First-principles data

| crystal | symmetry | case | method | result |
|---|---|---|---|---|
| Cu2CdSiTeSe3 | Cm | temperature: 300, grain: 1 | r²SCAN+rVV10 | r2SCAN Boltzmann-transport lattice thermal conductivity κl along the best-conducting direction at 300 K 3.47 W/m·K; r2SCAN-BTE orientationally averaged lattice thermal conductivity at 300 K in the isotopically pure limit 3.29 W/m·K; four-phonon (4ph) share of scattering among the phonons responsible for heat transport at 300 K from the Peierls–Boltzmann equation in r2SCAN 15.7 %; MFP below which phonons contribute 50% of κ_lat at 300 K (r²SCAN, BTE) 135.5 nm; lattice thermal conductivity along the a axis at 300 K from the Boltzmann transport equation with r2SCAN 3.47 W/m·K; lattice contribution to the thermal conductivity along b at 300 K (Boltzmann transport, r2SCAN meta-GGA) 3.38 W/m·K |
| ordered CuGa₀.₅Al₀.₅S₂ | I-4 | - | r²SCAN+rVV10 | r2SCAN Boltzmann-transport lattice thermal conductivity κl along the best-conducting direction at 300 K 9.23 W/m·K |
| MgZnS2 | Pna21 | temperature: 300 | r2SCAN meta-GGA | r2SCAN Boltzmann-transport lattice thermal conductivity κl along the best-conducting direction at 300 K 13.69 W/m·K; r2SCAN-BTE orientationally averaged lattice thermal conductivity at 300 K in the isotopically pure limit 13.00 W/m·K; four-phonon (4ph) share of scattering among the phonons responsible for heat transport at 300 K from the Peierls–Boltzmann equation in r2SCAN 8.5 %; MFP below which phonons contribute 50% of κ_lat at 300 K (r²SCAN, BTE) 178.8 nm; lattice thermal conductivity along the a axis at 300 K from the Boltzmann transport equation with r2SCAN 11.73 W/m·K; lattice contribution to the thermal conductivity along b at 300 K (Boltzmann transport, r2SCAN meta-GGA) 12.34 W/m·K |
| thorium orthogermanate | I4₁/amd | - | r2SCAN meta-GGA | r2SCAN Boltzmann-transport lattice thermal conductivity κl along the best-conducting direction at 300 K 12.19 W/m·K |
| olivine-type SnMg₂S₄ | - | - | r2SCAN meta-GGA | r2SCAN Boltzmann-transport lattice thermal conductivity κl along the best-conducting direction at 300 K 3.51 W/m·K |
| SiN₂ | Pa-3 | - | r2SCAN meta-GGA | r2SCAN Boltzmann-transport lattice thermal conductivity κl along the best-conducting direction at 300 K 216.65 W/m·K |
| chalcopyrite zinc silicon diarsenide | - | - | r²SCAN+rVV10 | r2SCAN Boltzmann-transport lattice thermal conductivity κl along the best-conducting direction at 300 K 23.58 W/m·K |
| CuGeAsS | Pca2₁ | temperature: 300 | r2SCAN meta-GGA | r2SCAN Boltzmann-transport lattice thermal conductivity κl along the best-conducting direction at 300 K 9.23 W/m·K; r2SCAN-BTE orientationally averaged lattice thermal conductivity at 300 K in the isotopically pure limit 8.98 W/m·K; four-phonon (4ph) share of scattering among the phonons responsible for heat transport at 300 K from the Peierls–Boltzmann equation in r2SCAN 10.8 %; MFP below which phonons contribute 50% of κ_lat at 300 K (r²SCAN, BTE) 141.5 nm; lattice thermal conductivity along the a axis at 300 K from the Boltzmann transport equation with r2SCAN 9.06 W/m·K; lattice contribution to the thermal conductivity along b at 300 K (Boltzmann transport, r2SCAN meta-GGA) 8.36 W/m·K |